Simulation summary

Q: What does r²SCAN+rVV10 give for Ba2PtAu3Sb4 in P-4m2?
A: The Ba 5p orbital occupancy per atom is 6.0, the occupied Ba 5p band centre relative to E_F is -13.81 eV, the Pt 5d orbital occupancy per atom is 9.2, the occupied Pt 5d band centre relative to E_F is -2.98 eV, the Au 5d orbital occupancy per atom is 9.7 and the occupied Au 5d band centre relative to E_F is -5.13 eV.

Q: What does r²SCAN+rVV10 give for C15H10ClFO in P-1?
A: The Cl 3p orbital occupancy per atom is 5.1, the mean energy of the filled chlorine 3p states measured from the valence band edge is -3.28 eV, the F 2p orbital occupancy per atom is 5.3 and the mean energy of the filled fluorine 2p states measured from the valence band edge is -6.06 eV.

Task: estimate the r2SCAN result for Mg6Ag2In in Immm.
Answer: Ag 4d orbital occupancy per atom 9.9, occupied Ag 4d band centre relative to E_F -5.66 eV, In 5s orbital occupancy per atom 1.7, occupied In 5s band centre relative to E_F -5.92 eV, In 5p orbital occupancy per atom 3.7 and occupied In 5p band centre relative to E_F -2.64 eV

Q: What does r2SCAN give for Cu3GaS4 in I-42m?
A: The Cu 3d orbital occupancy per atom is 9.6, the occupied Cu 3d band centre relative to E_F is -2.39 eV, the Ga 4s orbital occupancy per atom is 1.0, the occupied Ga 4s band centre relative to E_F is -8.22 eV, the Ga 4p orbital occupancy per atom is 1.7 and the S 3p orbital occupancy per atom is 4.8.

Q: What does r2SCAN give for Zr3IrS in Cmcm?
A: The Zr 4d orbital occupancy per atom is 3.1, the occupied Zr 4d band centre relative to E_F is -2.59 eV, the Ir 5d orbital occupancy per atom is 7.9, the occupied Ir 5d band centre relative to E_F is -3.38 eV, the S 3p orbital occupancy per atom is 4.5 and the occupied S 3p band centre relative to E_F is -5.91 eV.

Q: What does r2SCAN give for CsNa2Cl3·2H2O in C2/c?
A: The Cl 3p orbital occupancy per atom is 5.7 and the mean energy of the filled chlorine 3p states measured from the valence band edge is -0.64 eV.

Q: What does r²SCAN+rVV10 give for Bi2ScS4Br in C2/m?
A: The Bi 6s orbital occupancy per atom is 1.9, the mean energy of the filled bismuth 6s states measured from the valence band edge is -9.87 eV, the Bi 6p orbital occupancy per atom is 2.1, the Sc 3d orbital occupancy per atom is 1.6, the S 3p orbital occupancy per atom is 4.7 and the mean energy of the filled sulfur 3p states measured from the valence band edge is -2.18 eV.

Task: estimate the r2SCAN result for Mg6AgZn in I4/mmm.
Answer: Ag 4d orbital occupancy per atom 9.9, occupied Ag 4d band centre relative to E_F -5.64 eV, Zn 3d orbital occupancy per atom 10 and occupied Zn 3d band centre relative to E_F -7.73 eV

Q: What does r²SCAN+rVV10 give for C18H42N4O4 in P-1?
A: The C 2p orbital occupancy per atom is 2.9, the mean energy of the filled carbon 2p states measured from the valence band edge is -3.77 eV, the H 1s orbital occupancy per atom is 0.7, the mean energy of the filled hydrogen 1s states measured from the valence band edge is -4.43 eV, the O 2p orbital occupancy per atom is 4.8 and the mean energy of the filled oxygen 2p states measured from the valence band edge is -2.81 eV.

Q: What does r2SCAN give for Ba3Sr(C2O4)4 in P1?
A: The Ba 5p orbital occupancy per atom is 6.0, the mean energy of the filled barium 5p states measured from the valence band edge is -10.41 eV, the C 2p orbital occupancy per atom is 1.8, the mean energy of the filled carbon 2p states measured from the valence band edge is -6.17 eV, the O 2p orbital occupancy per atom is 4.8 and the mean energy of the filled oxygen 2p states measured from the valence band edge is -3.03 eV.

Task: estimate the r2SCAN result for TiMn2B4 in Immm.
Answer: Ti 3d orbital occupancy per atom 2.9, occupied Ti 3d band centre relative to E_F -3.16 eV, Mn 3d orbital occupancy per atom 5.7, occupied Mn 3d band centre relative to E_F -2.53 eV, B 2p orbital occupancy per atom 2.6 and occupied B 2p band centre relative to E_F -4.98 eV

Q: What does r2SCAN give for Mg2CoRuGe2 in Ibam?
A: The Co 3d orbital occupancy per atom is 8.1, the occupied Co 3d band centre relative to E_F is -1.74 eV, the Ru 4d orbital occupancy per atom is 7.7, the occupied Ru 4d band centre relative to E_F is -2.55 eV, the Ge 4s orbital occupancy per atom is 1.5 and the occupied Ge 4s band centre relative to E_F is -9.27 eV.

Q: What does r²SCAN+U give for Rb2AcPuO6 in Fm-3m?
A: The Pu 6d orbital occupancy per atom is 1.7, the mean energy of the filled plutonium 6d states measured from the valence band edge is -2.86 eV, the Pu 5f orbital occupancy per atom is 4.7, the mean energy of the filled plutonium 5f states measured from the valence band edge is -1.76 eV, the O 2p orbital occupancy per atom is 4.6 and the mean energy of the filled oxygen 2p states measured from the valence band edge is -1.70 eV.

Q: What does r²SCAN+rVV10 give for CsNiS in C2/m?
A: The Cs 5p orbital occupancy per atom is 6.0, the occupied Cs 5p band centre relative to E_F is -9.88 eV, the Ni 3d orbital occupancy per atom is 8.9, the occupied Ni 3d band centre relative to E_F is -1.55 eV, the S 3p orbital occupancy per atom is 5.0 and the occupied S 3p band centre relative to E_F is -4.32 eV.

Task: estimate the r2SCAN result for fluorite-type PtSn2.
Answer: Pt 5d orbital occupancy per atom 9.0, occupied Pt 5d band centre relative to E_F -4.15 eV, Sn 5s orbital occupancy per atom 1.5, occupied Sn 5s band centre relative to E_F -7.70 eV, Sn 5p orbital occupancy per atom 2.5 and occupied Sn 5p band centre relative to E_F -4.15 eV

Q: What does r²SCAN+U give for K4CaPu3O12 in Im-3m?
A: The O 2p orbital occupancy per atom is 4.6 and the mean energy of the filled oxygen 2p states measured from the valence band edge is -2.78 eV.